| Compound | Space group | Method | Result |
|---|---|---|---|
| HfTi₂Co₄As₄ | Pm | DFT (r2SCAN) | bare plasma frequency ωpl 1.08 eV; root-mean-square Fermi velocity 1.29 ×10⁵ m/s; ρλ 59.2 ×10⁻¹⁶ Ω m²; minimum plasma energy ħω_p 0.80 eV; maximum plasma energy ħω_p 1.28 eV; product of resistivity and electron mean free path along the most favourable axis 46.0 ×10⁻¹⁶ Ω m² |
| PdCu₃Au₄ | P4/mmm | DFT (r2SCAN) | bare plasma frequency ωpl 6.95 eV; root-mean-square Fermi velocity 9.74 ×10⁵ m/s; ρλ 10.6 ×10⁻¹⁶ Ω m²; minimum plasma energy ħω_p 6.68 eV; maximum plasma energy ħω_p 7.45 eV; product of resistivity and electron mean free path along the most favourable axis 10.5 ×10⁻¹⁶ Ω m² |
| FeTa2Se6 | C2/m | r2SCAN+rVV10 | bare plasma frequency ωpl 1.49 eV; root-mean-square Fermi velocity 3.24 ×10⁵ m/s; ρλ 83.3 ×10⁻¹⁶ Ω m²; minimum plasma energy ħω_p 0.26 eV; maximum plasma energy ħω_p 2.47 eV; product of resistivity and electron mean free path along the most favourable axis 33.2 ×10⁻¹⁶ Ω m² |
| Y₃In₂Al | Cmmm | DFT (r2SCAN) | bare plasma frequency ωpl 3.62 eV; root-mean-square Fermi velocity 5.54 ×10⁵ m/s; ρλ 23.1 ×10⁻¹⁶ Ω m²; minimum plasma energy ħω_p 3.40 eV; maximum plasma energy ħω_p 3.73 eV; product of resistivity and electron mean free path along the most favourable axis 21.1 ×10⁻¹⁶ Ω m² |
| La₃Pd₂B₂N₃ | I4/mmm | DFT (r2SCAN) | bare plasma frequency ωpl 4.04 eV; root-mean-square Fermi velocity 5.02 ×10⁵ m/s; ρλ 16.1 ×10⁻¹⁶ Ω m²; minimum plasma energy ħω_p 3.12 eV; maximum plasma energy ħω_p 4.42 eV; product of resistivity and electron mean free path along the most favourable axis 12.9 ×10⁻¹⁶ Ω m² |
| BaMgSn₃ | I4mm | DFT (r2SCAN) | bare plasma frequency ωpl 5.23 eV; root-mean-square Fermi velocity 9.36 ×10⁵ m/s; ρλ 18.7 ×10⁻¹⁶ Ω m²; minimum plasma energy ħω_p 1.51 eV; maximum plasma energy ħω_p 6.31 eV; product of resistivity and electron mean free path along the most favourable axis 13.2 ×10⁻¹⁶ Ω m² |
| Y₂Pd₅Ga₅ | Pmmm | DFT (r2SCAN) | bare plasma frequency ωpl 4.83 eV; root-mean-square Fermi velocity 5.79 ×10⁵ m/s; ρλ 13.4 ×10⁻¹⁶ Ω m²; minimum plasma energy ħω_p 4.60 eV; maximum plasma energy ħω_p 5.20 eV; product of resistivity and electron mean free path along the most favourable axis 11.9 ×10⁻¹⁶ Ω m² |
| Ta₂Ni₃Zn | P6₃/mmc | DFT (r2SCAN) | bare plasma frequency ωpl 2.94 eV; root-mean-square Fermi velocity 2.40 ×10⁵ m/s; ρλ 15.5 ×10⁻¹⁶ Ω m²; minimum plasma energy ħω_p 2.91 eV; maximum plasma energy ħω_p 2.99 eV; product of resistivity and electron mean free path along the most favourable axis 13.5 ×10⁻¹⁶ Ω m² |
| Mg₉ZnIn₂ | P4/mmm | DFT (r2SCAN) | bare plasma frequency ωpl 7.25 eV; root-mean-square Fermi velocity 10.8 ×10⁵ m/s; ρλ 10.5 ×10⁻¹⁶ Ω m²; minimum plasma energy ħω_p 6.87 eV; maximum plasma energy ħω_p 7.44 eV; product of resistivity and electron mean free path along the most favourable axis 10.0 ×10⁻¹⁶ Ω m² |
| La₂Rh₃Ir₂B₄ | Fmmm | DFT (r2SCAN) | bare plasma frequency ωpl 2.70 eV; root-mean-square Fermi velocity 3.43 ×10⁵ m/s; ρλ 24.7 ×10⁻¹⁶ Ω m²; minimum plasma energy ħω_p 1.91 eV; maximum plasma energy ħω_p 3.67 eV; product of resistivity and electron mean free path along the most favourable axis 14.6 ×10⁻¹⁶ Ω m² |
| FeAuSn₂ | P3̄m1 | DFT (r2SCAN) | bare plasma frequency ωpl 5.24 eV; root-mean-square Fermi velocity 7.26 ×10⁵ m/s; ρλ 14.1 ×10⁻¹⁶ Ω m²; minimum plasma energy ħω_p 4.12 eV; maximum plasma energy ħω_p 5.71 eV; product of resistivity and electron mean free path along the most favourable axis 12.1 ×10⁻¹⁶ Ω m² |
| SrAg₃Ga₃ | P2₁/m | DFT (r2SCAN) | bare plasma frequency ωpl 4.28 eV; root-mean-square Fermi velocity 6.29 ×10⁵ m/s; ρλ 18.0 ×10⁻¹⁶ Ω m²; minimum plasma energy ħω_p 3.48 eV; maximum plasma energy ħω_p 5.13 eV; product of resistivity and electron mean free path along the most favourable axis 12.9 ×10⁻¹⁶ Ω m² |
| Mg₁₄CoCrO₁₆ | Pmmm | r2SCAN+U | bare plasma frequency ωpl 1.21 eV; root-mean-square Fermi velocity 3.30 ×10⁵ m/s; ρλ 137 ×10⁻¹⁶ Ω m²; minimum plasma energy ħω_p 0.01 eV; maximum plasma energy ħω_p 2.09 eV; product of resistivity and electron mean free path along the most favourable axis 45.9 ×10⁻¹⁶ Ω m² |
| V₆RuGe | Pm3̄ | DFT (r2SCAN) | bare plasma frequency ωpl 3.09 eV; root-mean-square Fermi velocity 2.51 ×10⁵ m/s; ρλ 14.6 ×10⁻¹⁶ Ω m² |
| Zr₂AuAl | P4/mmm | DFT (r2SCAN) | bare plasma frequency ωpl 4.65 eV; root-mean-square Fermi velocity 4.36 ×10⁵ m/s; ρλ 10.9 ×10⁻¹⁶ Ω m²; minimum plasma energy ħω_p 3.57 eV; maximum plasma energy ħω_p 5.11 eV; product of resistivity and electron mean free path along the most favourable axis 8.64 ×10⁻¹⁶ Ω m² |
| Ca₂MgIr₃ | P6₃/mmc | DFT (r2SCAN) | bare plasma frequency ωpl 3.07 eV; root-mean-square Fermi velocity 2.64 ×10⁵ m/s; ρλ 16.2 ×10⁻¹⁶ Ω m²; minimum plasma energy ħω_p 1.57 eV; maximum plasma energy ħω_p 3.59 eV; product of resistivity and electron mean free path along the most favourable axis 12.0 ×10⁻¹⁶ Ω m² |
| W4Mn | I4/m | DFT (r2SCAN) | bare plasma frequency ωpl 3.74 eV; root-mean-square Fermi velocity 3.02 ×10⁵ m/s; ρλ 12.8 ×10⁻¹⁶ Ω m²; minimum plasma energy ħω_p 3.66 eV; maximum plasma energy ħω_p 3.91 eV; product of resistivity and electron mean free path along the most favourable axis 10.8 ×10⁻¹⁶ Ω m² |
| Pt₂PoSe₃ | C2/m | r2SCAN+rVV10 | bare plasma frequency ωpl 0.84 eV; root-mean-square Fermi velocity 2.47 ×10⁵ m/s; ρλ 186 ×10⁻¹⁶ Ω m²; minimum plasma energy ħω_p 0.68 eV; maximum plasma energy ħω_p 0.93 eV; product of resistivity and electron mean free path along the most favourable axis 145 ×10⁻¹⁶ Ω m² |
| NbMnNi | Imma | DFT (r2SCAN) | bare plasma frequency ωpl 2.29 eV; root-mean-square Fermi velocity 1.50 ×10⁵ m/s; ρλ 15.8 ×10⁻¹⁶ Ω m²; minimum plasma energy ħω_p 2.10 eV; maximum plasma energy ħω_p 2.48 eV; product of resistivity and electron mean free path along the most favourable axis 13.4 ×10⁻¹⁶ Ω m² |
| Y₂MgAu₄Al₃ | P4̄m2 | DFT (r2SCAN) | bare plasma frequency ωpl 4.83 eV; root-mean-square Fermi velocity 6.20 ×10⁵ m/s; ρλ 13.7 ×10⁻¹⁶ Ω m²; minimum plasma energy ħω_p 3.91 eV; maximum plasma energy ħω_p 5.22 eV; product of resistivity and electron mean free path along the most favourable axis 11.7 ×10⁻¹⁶ Ω m² |
| tantalum trisulfide (TaS₃) | C2/m | r2SCAN+rVV10 | bare plasma frequency ωpl 2.04 eV; root-mean-square Fermi velocity 5.58 ×10⁵ m/s; ρλ 66.2 ×10⁻¹⁶ Ω m²; minimum plasma energy ħω_p 0.35 eV; maximum plasma energy ħω_p 3.43 eV; product of resistivity and electron mean free path along the most favourable axis 23.3 ×10⁻¹⁶ Ω m² |
| CuTiS₂ | R3m | DFT (r2SCAN) | bare plasma frequency ωpl 1.60 eV; root-mean-square Fermi velocity 2.38 ×10⁵ m/s; ρλ 51.4 ×10⁻¹⁶ Ω m²; minimum plasma energy ħω_p 1.34 eV; maximum plasma energy ħω_p 1.72 eV; product of resistivity and electron mean free path along the most favourable axis 40.7 ×10⁻¹⁶ Ω m² |
| PtCuAu₂ | P4mm | DFT (r2SCAN) | bare plasma frequency ωpl 6.90 eV; root-mean-square Fermi velocity 9.13 ×10⁵ m/s; ρλ 9.69 ×10⁻¹⁶ Ω m²; minimum plasma energy ħω_p 6.74 eV; maximum plasma energy ħω_p 6.98 eV; product of resistivity and electron mean free path along the most favourable axis 9.05 ×10⁻¹⁶ Ω m² |
| EuZn₂Ge₂ | P4/nmm | DFT (r2SCAN) | bare plasma frequency ωpl 4.01 eV; root-mean-square Fermi velocity 6.50 ×10⁵ m/s; ρλ 22.4 ×10⁻¹⁶ Ω m²; minimum plasma energy ħω_p 0.87 eV; maximum plasma energy ħω_p 4.87 eV; product of resistivity and electron mean free path along the most favourable axis 15.3 ×10⁻¹⁶ Ω m² |
| CoNiPd₄ | C2/m | DFT (r2SCAN) | bare plasma frequency ωpl 4.67 eV; root-mean-square Fermi velocity 4.40 ×10⁵ m/s; ρλ 11.3 ×10⁻¹⁶ Ω m²; minimum plasma energy ħω_p 2.69 eV; maximum plasma energy ħω_p 6.08 eV; product of resistivity and electron mean free path along the most favourable axis 6.74 ×10⁻¹⁶ Ω m² |
| LaIr₂Al₃ | C2/m | DFT (r2SCAN) | bare plasma frequency ωpl 3.43 eV; root-mean-square Fermi velocity 4.29 ×10⁵ m/s; ρλ 19.4 ×10⁻¹⁶ Ω m²; minimum plasma energy ħω_p 1.98 eV; maximum plasma energy ħω_p 5.12 eV; product of resistivity and electron mean free path along the most favourable axis 9.33 ×10⁻¹⁶ Ω m² |
| Mn3C | Cmcm | DFT (r2SCAN) | bare plasma frequency ωpl 2.97 eV; root-mean-square Fermi velocity 2.46 ×10⁵ m/s; ρλ 15.2 ×10⁻¹⁶ Ω m²; minimum plasma energy ħω_p 2.42 eV; maximum plasma energy ħω_p 3.30 eV; product of resistivity and electron mean free path along the most favourable axis 12.7 ×10⁻¹⁶ Ω m² |
| Ba4Mg3In2 | C2/m | DFT (r2SCAN) | bare plasma frequency ωpl 1.93 eV; root-mean-square Fermi velocity 3.06 ×10⁵ m/s; ρλ 44.2 ×10⁻¹⁶ Ω m²; minimum plasma energy ħω_p 1.41 eV; maximum plasma energy ħω_p 2.41 eV; product of resistivity and electron mean free path along the most favourable axis 30.6 ×10⁻¹⁶ Ω m² |
| W₄Rh₅Cu | Pmmm | DFT (r2SCAN) | bare plasma frequency ωpl 5.61 eV; root-mean-square Fermi velocity 5.37 ×10⁵ m/s; ρλ 9.00 ×10⁻¹⁶ Ω m²; minimum plasma energy ħω_p 4.16 eV; maximum plasma energy ħω_p 6.61 eV; product of resistivity and electron mean free path along the most favourable axis 6.60 ×10⁻¹⁶ Ω m² |
| ScMg₃ | P4/mmm | DFT (r2SCAN) | bare plasma frequency ωpl 4.64 eV; root-mean-square Fermi velocity 5.10 ×10⁵ m/s; ρλ 13.0 ×10⁻¹⁶ Ω m²; minimum plasma energy ħω_p 4.31 eV; maximum plasma energy ħω_p 5.25 eV; product of resistivity and electron mean free path along the most favourable axis 11.8 ×10⁻¹⁶ Ω m² |
| BaEuAg2S2F2 | P4mm | DFT (r2SCAN) | bare plasma frequency ωpl 0.75 eV; root-mean-square Fermi velocity 1.34 ×10⁵ m/s; ρλ 249 ×10⁻¹⁶ Ω m²; minimum plasma energy ħω_p 0.60 eV; maximum plasma energy ħω_p 0.81 eV; product of resistivity and electron mean free path along the most favourable axis 207 ×10⁻¹⁶ Ω m² |
| BaPdAgSn₂ | P4/nmm | DFT (r2SCAN) | bare plasma frequency ωpl 4.65 eV; root-mean-square Fermi velocity 6.61 ×10⁵ m/s; ρλ 15.6 ×10⁻¹⁶ Ω m²; minimum plasma energy ħω_p 3.62 eV; maximum plasma energy ħω_p 5.09 eV; product of resistivity and electron mean free path along the most favourable axis 13.0 ×10⁻¹⁶ Ω m² |